DFT results

With PET-OMat-S (machine-learned potential), we obtain for ZnCo₃Al₂ (space group P4/mmm, #123) an E_f of -0.41 eV/atom. Calculations on Ga₄P₂AsSb (space group P3m1, #156) with PET-OMat-S (machine-learned potential) yield an E_f of -0.27 eV/atom. Calculations on Sn2Ge5C (space group Cmm2) with PBEsol yield an E_f of 0.35 eV/atom. With PBEsol, we obtain for SrZrAs₂O₈ (space group C2/m, #12) an E_f of -2.22 eV/atom. Calculations on MnPd₂Ga (space group Fm-3m, #225) with PBEsol yield an E_f of -0.43 eV/atom. Experiment gives MnPd2Ga (Fm-3m) a formation enthalpy of -218 kJ/mol (L21). Calculations on Hf₃Ru₆InGa₂ (space group Immm, #71) with r2SCAN yield an E_f of -0.58 eV/atom. With r2SCAN, we obtain for Sc2AgAl (space group P4/mmm) an E_f of -0.39 eV/atom. Calculations on TaWMoAs₃ (space group R3, #146) with HSE06 (remark: doubtful: it includes the strain energy of another functional's geometry) yield an E_f of -0.29 eV/atom. Calculations on WNbC (space group P-3m1) with HSE06 yield an E_f of -0.36 eV/atom. Calculations on Sc2HfSe4 (space group Cmmm) with r2SCAN yield an E_f of -1.78 eV/atom. Calculations on YTiB₄ (space group Pmmm, #47) (1 + 1 superlattice) with PET-OMat-S (machine-learned potential) yield an E_f of -0.72 eV/atom. With LDA, we obtain for TiNb₂Si₂C₅ (space group P3m1, #156) an E_f of -0.01 eV/atom.